{"compound": "epsilon-Fe2N", "space_group": "P-31m", "method": "r²SCAN", "upper limit of the phonon spectrum [1/cm]": 612, "average phonon wavenumber [1/cm]": 290, "first-moment Debye temperature [K]": 555, "widest gap in the phonon density of states [1/cm]": 83, "ZPE [meV per atom]": 53.8, "cV(298 K) [kJ/(kg K)]": 0.495}
{"compound": "Sb₂OSe₂", "space_group": "C2/m", "system": "T/K = 300", "method": "r2SCAN+rVV10", "a-axis lattice thermal conductivity [W m⁻¹ K⁻¹]": 0.90, "κ_lat (b axis) [W m⁻¹ K⁻¹]": 4.5, "c-axis phonon thermal conductivity kph [W m⁻¹ K⁻¹]": 1.0}
{"compound": "Cu₂BeGeS₄", "space_group": "I-42m", "method": "r2SCAN+SOC", "remark": "The undoped crystal's own electrons and holes change the coefficient by 10 μV/K or more up to 10¹⁸ per cm³ at 600 K and up to 10¹⁹ at 900 K, and the second set's often at heavier doping and lower temperature too. Those values, of which some even have their sign reversed, hang on the gap, and on giving electrons and holes the same relaxation time. r2SCAN usually makes a gap too narrow. HSE06 gives these bands a gap of 1.53 eV", "intrinsic S at 600 K [uV/K]": -175, "intrinsic S at 900 K [uV/K]": -138}
{"compound": "Ga₂Te₅", "space_group": "Cmc2₁", "method": "r2SCAN and r2SCAN+rVV10", "remark": "signs depend on the cell's orientation", "linear electrooptic coefficient r33 (electronic only) [pm/V]": 9.83, "linear electrooptic coefficient r13 (electronic only) [pm/V]": 2.49, "linear electrooptic coefficient r51 (electronic only) [pm/V]": 3.89, "linear electrooptic coefficient r42 (electronic only) [pm/V]": 0.03, "linear electrooptic coefficient r23 (electronic only) [pm/V]": 0.03}
{"compound": "La4Ga6O15", "space_group": "Ima2", "method": "r²SCAN", "remark": "signs depend on the cell's orientation", "Pockels coefficient r42 [pm/V]": -2.12, "Pockels coefficient r51 [pm/V]": 0.94, "Pockels coefficient r13 [pm/V]": -0.53, "Pockels coefficient r23 [pm/V]": -0.44, "Pockels coefficient r33 [pm/V]": 0.03}
{"compound": "AgAl5Se8", "space_group": "P-42m", "method": "r2SCAN+rVV10 and r2SCAN", "effective LO phonon energy ħω_LO [meV]": 37}
{"compound": "Mg₂ZnP₂", "space_group": "P3m1", "system": "T/K = 300", "method": "r²SCAN", "lattice thermal conductivity κL [W m⁻¹ K⁻¹]": 2.0, "kL (no isotope scattering) [W m⁻¹ K⁻¹]": 2.0, "phonon thermal conductivity κph in grains of size 100 nm [W m⁻¹ K⁻¹]": 1.6, "thermal diffusivity of the lattice [mm²/s]": 0.97, "CV per unit volume [MJ/(m³ K)]": 2.05, "mode-heat-capacity-weighted average anharmonic linewidth as a percentage of frequency": 4.9}
{"compound": "Ba₂YInSe₅", "space_group": "Cmc2₁", "system": "T/K = 600", "method": "r2SCAN+rVV10", "50% quantile of the κL-weighted phonon frequency distribution [1/cm]": 36, "90% quantile of the κL-weighted phonon frequency distribution [1/cm]": 92}